TiCrCN(100) surface (P4mm), 10.3 Å thick layer by GGA-PBEsol => net magnetic moment 0.3 μB/atom